{"formula": "CH3C(C)O adsorbed on Mo(321)", "xc": "rev-vdW-DF2", "smallest bond length between C of the adsorbate and Mo of the surface [angstrom]": 2.13, "smallest bond length between O of the adsorbate and Mo of the surface [angstrom]": 2.08, "longest C-C bond length in the adsorbate [angstrom]": 1.49, "C–H bond length in the adsorbate [angstrom]": 1.10, "C–O bond length in the adsorbate [angstrom]": 1.39}